Computed values

Na2TlVCl6 (P1, triclinic) by r2SCAN+U+rVV10 → theoretical minimum direct band gap 1.46 eV, theoretical fundamental gap including spin–orbit effects 1.35 eV
Ba2ZnB2S6 (C2/m, monoclinic) by r2SCAN meta-GGA → theoretical minimum direct band gap 1.47 eV
ZnInGaS4 (I-4, tetragonal) by HSE06 hybrid DFT → theoretical minimum direct band gap 3.05 eV, theoretical fundamental gap including spin–orbit effects 3.03 eV
BaCaGeS4 (P2_1/m, monoclinic) by HSE06 hybrid DFT → theoretical minimum direct band gap 3.64 eV, theoretical fundamental gap including spin–orbit effects 3.44 eV
In2(C2O4)(SeO3)2·4H2O (P-1, triclinic) by HSE06 hybrid DFT → theoretical minimum direct band gap 5.32 eV, theoretical fundamental gap including spin–orbit effects 5.08 eV
MgGa2TiO6 (R3, rhombohedral) by HSE06 hybrid DFT → theoretical minimum direct band gap 5.20 eV, theoretical fundamental gap including spin–orbit effects 5.08 eV
Rb3RuOF5 (I4mm, tetragonal) by HSE06 hybrid DFT → theoretical minimum direct band gap 3.31 eV
Sr2SnO2Se2 (C2/m) by HSE06 hybrid DFT → theoretical minimum direct band gap 2.87 eV, theoretical fundamental gap including spin–orbit effects 2.72 eV, theoretical lowest direct bandgap including spin-orbit interaction 2.86 eV
Sr2CuRuO6 (I4/m, tetragonal) by HSE06 hybrid DFT → theoretical minimum direct band gap 0.93 eV
C26H20N2O2S4 (P-1, triclinic) by HSE06 hybrid DFT → theoretical minimum direct band gap 1.44 eV, theoretical fundamental gap including spin–orbit effects 1.34 eV
Mn3In4Cl10 (I4/mmm, tetragonal) by HSE06 hybrid DFT → theoretical minimum direct band gap 4.01 eV
TmAc2ScS6 (P21/c) by HSE06 hybrid DFT (remark: 4f levels left out) → theoretical minimum direct band gap 3.13 eV, theoretical fundamental gap including spin–orbit effects 3.08 eV, theoretical lowest direct bandgap including spin-orbit interaction 3.08 eV